tetragonal KLaO6Ti2 (P4/mmm, tetragonal), +1.2% shear deformation between [100] and [001] by GGA-PBEsol (remark: doubtful) → hole effective mass (harmonic mean over directions) 1.185 m_0
hexagonal magnesium sulfide (MgS) (P6_3mc, hexagonal), biaxial ε∥ = -2.25%, (11-20) plane by r2SCAN+D3(BJ)-ATM → hole effective mass (harmonic mean over directions) 0.730 m_0, E_strained − E_unstrained 5.747 meV atom⁻¹, mean biaxial stress (tension positive) -1.730 GPa
orthorhombic ordered Sn0.5Si0.5O2 (Cmmm, orthorhombic), +1.5% biaxial strain parallel to (010), zero out-of-plane strain by GGA-PBEsol → hole effective mass (harmonic mean over directions) 1.357 m_0
orthorhombic zinc metasilicate (ZnSiO3) (Imm2, orthorhombic), uniaxial strain ε = -2% along [010] by GGA-PBE → hole effective mass (harmonic mean over directions) 0.969 m_0, E_strained − E_unstrained 3.276 meV atom⁻¹, applied uniaxial stress (σ > 0 for tension) -5.507 GPa
monoclinic ordered Sn0.5Ge0.5S0.5Se0.5 (Pm, monoclinic), biaxial ε∥ = -1%, (001) plane by rev-vdW-DF2 → hole effective mass (harmonic mean over directions) 0.440 m_0, E_strained − E_unstrained 1.498 meV atom⁻¹, mean biaxial stress (tension positive) -0.907 GPa
monoclinic N2OSiTi (Cc, monoclinic) by rev-vdW-DF2 (remark: doubtful) → hole effective mass (harmonic mean over directions) 2.179 m_0
trigonal ordered WS1.25Se0.75 (P3m1, trigonal), biaxial ε∥ = -3%, (0001) plane by PBE+D3(BJ) → hole effective mass (harmonic mean over directions) 1.212 m_0, E_strained − E_unstrained 30.77 meV atom⁻¹, mean biaxial stress (tension positive) -9.317 GPa
cubic gallium nitride by TPSS → hole effective mass (harmonic mean over directions) 0.322 m_0; vs expt.: GaN (hexagonal, P63mc): hole mass = 0.8 m_e (300 K)
HO3PSn, nanosheet, uniaxial strain εyy = +1.5%, y in-plane and ⊥ shortest lattice vector by GGA-PBEsol → hole effective mass (harmonic mean over directions) 1.412 m_0, E_strained − E_unstrained -0.140 meV atom⁻¹, 2D uniaxial stress σ (positive in tension) 0.131 N/m
rock-salt rubidium iodide, 1.5 GPa by rSCAN → hole effective mass (harmonic mean over directions) 1.014 m_0
CsRbH2 (R-3m) by WC (remark: doubtful) → hole effective mass (harmonic mean over directions) 0.780 m_0
TaPV2O10 (Pm) by r²SCAN → hole effective mass (harmonic mean over directions) 4.484 m_0
Li4AgBr5 (I4/mmm) by GGA-PBE → hole effective mass (harmonic mean over directions) 0.519 m_0
CsCuCl3 (C2221) by GGA-PBEsol → hole effective mass (harmonic mean over directions) 2.159 m_0
tetragonal ordered Ga0.8Al0.2P0.2As0.8 (I-4m2, tetragonal) by GGA-PBEsol → hole effective mass (harmonic mean over directions) 0.133 m_0
BaPbTi2O6 (P4mm) by PBEsol+U (remark: doubtful) → hole effective mass (harmonic mean over directions) 1.570 m_0
HfZrSi2S8 (I-4m2) by GGA-PBE → hole effective mass (harmonic mean over directions) 1.015 m_0
monoclinic ordered Ge0.25Si0.75O2 (C2/m, monoclinic), biaxial ε∥ = +0.5%, (100) plane by revPBE+D3(BJ) → hole effective mass (harmonic mean over directions) 1.253 m_0
cubic lead titanate (PbTiO3) (Pm-3m, cubic), in the PbHfO3 lattice by r²SCAN (remark: doubtful) → hole effective mass (harmonic mean over directions) 1.652 m_0
2H-silver indium oxide (P6_3/mmc, hexagonal), biaxial ε∥ = -3%, (0001) plane by LDA → hole effective mass (harmonic mean over directions) 1.020 m_0, E_strained − E_unstrained 17.79 meV atom⁻¹, mean biaxial stress (tension positive) -6.952 GPa
monoclinic ordered CdSe0.25Te0.75 (Cm, monoclinic), biaxial ε∥ = -1.2%, (100) plane by GGA-PBE → hole effective mass (harmonic mean over directions) 0.152 m_0, E_strained − E_unstrained 2.349 meV atom⁻¹, mean biaxial stress (tension positive) -0.851 GPa
monoclinic Al2Ga2O8Sn (C2/m, monoclinic) by revPBE → hole effective mass (harmonic mean over directions) 2.870 m_0
antimony telluride (Sb2Te3), nanosheet, uniaxial strain εyy = +1%, y in-plane and ⊥ shortest lattice vector by LDA (remark: doubtful) → hole effective mass (harmonic mean over directions) 1.313 m_0
tetragonal ordered Hf0.25Zr0.75O2 (P-4m2, tetragonal), +3.6% shear deformation between [110] and [001] by GGA-PBEsol (remark: doubtful) → hole effective mass (harmonic mean over directions) 1.652 m_0
rhombohedral HfMg2O6Sn (R3, rhombohedral) by GGA-PBE → hole effective mass (harmonic mean over directions) 1.857 m_0
tetragonal La2MgO4 (I4/mmm, tetragonal), biaxial ε∥ = +0.8%, (001) plane by r²SCAN (remark: doubtful) → hole effective mass (harmonic mean over directions) 1.818 m_0
HfSnS3O (Cm), +3.6% uniaxial strain along [010] by r²SCAN → hole effective mass (harmonic mean over directions) 1.231 m_0, E_strained − E_unstrained 10.82 meV atom⁻¹, applied uniaxial stress (σ > 0 for tension) 4.579 GPa
triclinic La4LuO12Sc3 (P-1, triclinic), +4.5% shear deformation between [010] and [100] by r²SCAN (remark: doubtful) → hole effective mass (harmonic mean over directions) 1.244 m_0
trigonal HfPb3S9Zr2 (P3m1, trigonal) by GGA-PBEsol → hole effective mass (harmonic mean over directions) 0.753 m_0
PtZrTiS6, sheet, +0.75% biaxial strain in its plane by GGA-PBE → hole effective mass (harmonic mean over directions) 0.452 m_0, E_strained − E_unstrained 0.762 meV atom⁻¹, average in-plane stress (tensile positive) 0.560 N/m
Bi2ScAlO6 (P-6m2) by RPBE → hole effective mass (harmonic mean over directions) 1.487 m_0
trigonal CdMgO3Zn (P3m1, trigonal) by r²SCAN → hole effective mass (harmonic mean over directions) 1.053 m_0